formula	space group	system	method	remark	principal ¹⁷⁷Hf hyperfine value (smallest in size) [MHz]	principal ¹⁷⁷Hf hyperfine value (middle in size) [MHz]	principal ¹⁷⁷Hf hyperfine value (largest in size) [MHz]
monoclinic HfO2	-	aluminum-for-hafnium substitution neighboring a hydrogen interstitial, charge -1, spin 1/2, about C1 symmetry, nucleus: Hf with 7 O at 2.05 to 2.24 Å, 3.43 Å from the atom with the most spin	HSE06	hardly checked against measurements for such a metal; this charge is never the stable one; the orbital term is left out, and may be large; the isotropic part lacks core polarization	18.2	21.0	21.4
ZrHfO4	Pc, #7	carbon-for-oxygen substitution, polar orthorhombic phase, Hf and Zr in alternate (001) planes, charge -1, spin 1/2, on the O site with 2 Hf and 2 Zr at a mean 2.19 Å, about C1 symmetry, nucleus: Hf with 7 O at 2.04 to 2.25 Å, 4.23 Å from the atom with the most spin	HSE06	this charge is never the stable one; the isotropic part lacks core polarization	8.95	9.46	11.0
HfSiO4	I41/amd	vacancy of Hf, charge +1, spin 1/2, about C1 symmetry, nucleus: Hf with 8 O at 2.09 to 2.28 Å, 4.56 Å from the atom with the most spin	HSE06	the state is in doubt; the isotropic part lacks core polarization	-1.05	-1.16	-1.23